formula & symmetry & case & theory & remark & result \\
\hline
wolframite-type magnesium molybdate & P2/c & Ag-for-Mo substitution (Ag$_{Mo}$), 1-in-4 replacement & r2SCAN+D3(BJ)-ATM & - & total spin magnetic moment of the cell 1 Bohr magnetons; highest spin magnetic moment among all atomic sites 0.409 Bohr magnetons \\
In$_3$Sc$_3$Y$_2$N$_8$ & C2/m & Ge-for-N substitution (Ge$_{N}$) (site 3 of 5), 1-in-16 replacement & r2SCAN & - & total spin magnetic moment of the cell 1 Bohr magnetons; highest spin magnetic moment among all atomic sites 0.331 Bohr magnetons \\
TiZr$_2$GeO$_8$ & C222 & neutral Zr vacancy (V$_{Zr}$), 48 atoms per supercell & LDA & - & total spin magnetic moment of the cell 4 Bohr magnetons; highest spin magnetic moment among all atomic sites 0.603 Bohr magnetons \\
In8Te2Se3S3 & Pm & neutral In-on-Te antisite (site 2 of 2), 32-atom cell & r2SCAN+D4 & doubtful & total spin magnetic moment of the cell 0.333 Bohr magnetons; highest spin magnetic moment among all atomic sites 0.034 Bohr magnetons \\
tungsten dinitride & Fd-3m & vanadium-for-W substitution, dopant: V, 25% & r2SCAN+D3(BJ)-ATM & doubtful & total spin magnetic moment of the cell 0.004 Bohr magnetons; highest spin magnetic moment among all atomic sites 0.001 Bohr magnetons \\
Fe-langasite Sr$_3$Fe$_3$Si$_2$NbO$_{14}$ & - & Sb-for-Si substitution (Sb$_{Si}$), 1-in-6 replacement & PBEsol & not the ground state & total spin magnetic moment of the cell 44 Bohr magnetons; highest spin magnetic moment among all atomic sites 3.689 Bohr magnetons \\
PtIr$_6$Fe & P4/mmm & neutral Pt vacancy (V$_{Pt}$), 32 atoms per supercell & r2SCAN & doubtful & total spin magnetic moment of the cell 13.9 Bohr magnetons \\
TiTaNiAl5 & P4/mmm & Cd substituting for Al (next to 8 Al and 4 Ta), 1 in 20 & HSE06 & doubtful & total spin magnetic moment of the cell 10.6 Bohr magnetons \\